crystal, symmetry, case, method, remark, result
γ′-Fe3PtN, -, -, DFT (r2SCAN), -, abs(m_spin) on Fe (SOC) 2.66 μB; abs(m_spin) on Pt (SOC) 0.44 μB; net spin magnetic moment including spin–orbit interaction 8.78 μB per formula unit
ErCuS2, Pnma, "Cu vacancy, in the growth that favours it most", r2SCAN with HSE06 band edges, -, formation energy (EF = Eg/2) -0.23 eV
Rb2LiGaF6, R-3m, "(0001) surface, ending in half a plane of Li over RbF3, from the bulk band edges", DFT (r2SCAN), -, valence band maximum below the vacuum level 6.86 eV
4H-SiC, P6_3mc, Ru interstitial, hybrid DFT (HSE06), -, ε(2+/+) − Ev 2.13 eV; Ec − ε(2+/+) 1.01 eV; ε(−/2−) − Ev 2.47 eV; Ec − ε(−/2−) 0.67 eV
(10-10)-oriented hexagonal TiPtAl surface, P6_3/mmc, PtAl termination above 2 Ti, DFT (r2SCAN), -, isotropic part of the surface stress tensor (positive for tension) 4.1 N/m
hexagonal CaZnOS, P6_3mc, S-site vacancy, DD-RSH-CAM, -, ε(2+/0) − Ev 2.30 eV; Ec − ε(2+/0) 2.67 eV; acceptor ionization energy (0/−) 4.41 eV; Ec − ε(0/−) 0.56 eV; ε(−/2−) − Ev 4.87 eV; Ec − ε(−/2−) 0.10 eV
rhombohedral BiNi2Te2, R-3m, -, r2SCAN+rVV10, -, enthalpy of formation -0.07 eV per atom
rhombohedral RbTmO2, R-3m, N dopant on an O site, hybrid DFT (HSE06), 4f levels left out, ε(2+/+) − Ev 0.88 eV; Ec − ε(2+/+) 4.28 eV; ε(+/0) − Ev 1.33 eV; donor ionization energy (+/0) 3.82 eV; acceptor ionization energy (0/−) 2.45 eV; Ec − ε(0/−) 2.71 eV